Calculated properties

We ran PBEsol on CdMn₄S₅ (R-3m, rhombohedral) (ε_biax = +1.5% in the (0001) plane) and found that its unit-cell edge length a is 3.604 Å, its c-axis length is 43.70 Å, its ρ is 4.991 g/cm^3, its mean distance to the closest neighbouring atom is 2.518 Å, its distance from manganese to the closest atom in its first coordination shell is 2.482 Å and its maximum first-shell Mn–neighbour separation r_max is 2.515 Å.

When InAl₂As₃ (P3m1, trigonal) is calculated with LDA, the unit-cell edge length a is 4.082 Å, the c-axis length is 10.01 Å, the ρ is 4.525 g/cm^3 and the mean distance to the closest neighbouring atom is 2.466 Å.